Compound & Symmetry & Case & Functional & net moment change per monovacancy (ΔM_vac) [Bohr magnetons] \\
\hline
HfTi₄N₄ & I4/m & V_{N}⁰ & DFT-r2SCAN & 0.00 \\
LuZrN₂ & R3̄m & V_{N}⁰ & DFT-r2SCAN & 0.00 \\